{"compound": "LaAuGa₂", "space_group": "R3̄m, No. 166", "method": "DFT (r2SCAN)", "ρ_0λ within the basal plane [10⁻¹⁶ Ω m²]": 13.69, "c-axis resistivity–mean free path product [10⁻¹⁶ Ω m²]": 22.50}
{"compound": "YPd2Al3", "space_group": "P6/mmm", "method": "DFT (PBEsol)", "ρ_0λ within the basal plane [10⁻¹⁶ Ω m²]": 12.81, "c-axis resistivity–mean free path product [10⁻¹⁶ Ω m²]": 12.59, "ν_VRH": 0.259, "polycrystalline longitudinal sound velocity [km s⁻¹]": 5.952, "v_t (polycrystal) [km s⁻¹]": 3.393, "elastic-constant Debye temperature T_D [K]": 434.9}
{"compound": "D022 TaNi₃", "method": "DFT (r2SCAN)", "ρ_0λ within the basal plane [10⁻¹⁶ Ω m²]": 12.62, "c-axis resistivity–mean free path product [10⁻¹⁶ Ω m²]": 14.69}
{"compound": "Hf₂ZnCu", "space_group": "P4/mmm, No. 123", "method": "DFT (r2SCAN)", "ρ_0λ within the basal plane [10⁻¹⁶ Ω m²]": 9.584, "c-axis resistivity–mean free path product [10⁻¹⁶ Ω m²]": 13.87}
{"compound": "ZnLaPtAu", "space_group": "R3m, No. 160", "method": "DFT (r2SCAN)", "ρ_0λ within the basal plane [10⁻¹⁶ Ω m²]": 12.35, "c-axis resistivity–mean free path product [10⁻¹⁶ Ω m²]": 21.65}
{"compound": "CuAu", "space_group": "P3̄m1, No. 164", "system": "on the lattice of PtAu", "method": "DFT (PBEsol)", "ρ_0λ within the basal plane [10⁻¹⁶ Ω m²]": 7.285, "c-axis resistivity–mean free path product [10⁻¹⁶ Ω m²]": 16.56}
{"compound": "ordered Zr₀.₅Hf₀.₅N", "space_group": "R3̄m, No. 166", "method": "DFT (PBEsol)", "ρ_0λ within the basal plane [10⁻¹⁶ Ω m²]": 6.995, "c-axis resistivity–mean free path product [10⁻¹⁶ Ω m²]": 8.097}
{"compound": "LaLiAuAg", "space_group": "R3m", "system": "on the lattice of LaPdAuAg", "method": "DFT (PBEsol)", "ρ_0λ within the basal plane [10⁻¹⁶ Ω m²]": 17.29}
{"compound": "AgLa₂Y", "space_group": "P4mm, No. 99", "method": "DFT (r2SCAN)", "ρ_0λ within the basal plane [10⁻¹⁶ Ω m²]": 11.12, "c-axis resistivity–mean free path product [10⁻¹⁶ Ω m²]": 16.23}
{"compound": "Ni2CuIn", "space_group": "I4/mmm", "method": "N12", "ρ_0λ within the basal plane [10⁻¹⁶ Ω m²]": 12.94, "c-axis resistivity–mean free path product [10⁻¹⁶ Ω m²]": 6.710}
{"compound": "SrScSb", "space_group": "P4/nmm, No. 129", "method": "DFT (PBEsol)", "ρ_0λ within the basal plane [10⁻¹⁶ Ω m²]": 24.05, "c-axis resistivity–mean free path product [10⁻¹⁶ Ω m²]": 32.55, "ν_VRH": 0.240, "polycrystalline longitudinal sound velocity [km s⁻¹]": 4.027, "v_t (polycrystal) [km s⁻¹]": 2.354, "elastic-constant Debye temperature T_D [K]": 252.7}
{"compound": "Ta2Pd", "space_group": "I4/mmm", "method": "DFT (PBEsol)", "ρ_0λ within the basal plane [10⁻¹⁶ Ω m²]": 6.252, "c-axis resistivity–mean free path product [10⁻¹⁶ Ω m²]": 9.919}